First-principles data

compound, system, functional, remark, result
TaF5 on trimethylsilylated α-cristobalite SiO2(101) (2.4 OSiMe3 and 2.4 OH per nm²), "coverage 0.61 × 10¹⁴ cm⁻², molecular state", RPBE-D3//r2SCAN+rVV10, "not checked against measurements; distant slab atoms move, so it may depend on the cell's size; one of several forms of this termination; counts from the monomer, though the vapour can be largely dimers", "electronic adsorption energy ΔE_ads, exothermic negative -0.78 eV"
Zr(NMe2)4 adsorbed on amorphous Al2O3 with 7.2 OH per nm², "coverage 0.45 per nm², intact", RPBE-D3//r2SCAN+rVV10, "not checked against measurements; one small patch, and a learned potential made the glass; the surface is metastable, as it has a lower form; at best metastable, as a reacted form is lower in r2SCAN+rVV10", "electronic adsorption energy ΔE_ads, exothermic negative -1.99 eV"
cyclo[CH(CH(CH3)2)CH2CH2CH(CH3)CH2CH2] adsorbed on Ru(10-15), -, r2SCAN+rVV10//rev-vdW-DF2, the same calculation in rev-vdW-DF2 missed its lab check, adsorbate binding energy (negative = attractive) -1.70 eV; formation energy w.r.t. CH4(g) + H2(g) 5.40 eV
Hf(OEt)4 adsorbed on bare Mo(110), "coverage 0.65 × 10¹⁴ cm⁻², molecular state", r2SCAN+rVV10, "this method missed its lab check; counts from the monomer, though the vapour can be largely dimers", "electronic adsorption energy ΔE_ads, exothermic negative -3.67 eV"